Simulation summary

At the GLLB-SC level, ordered Hf0.5Zr0.5O2 (P4/nbm) (using the HfTiO4 cell parameters) shows a calculated band gap of 6.55 eV.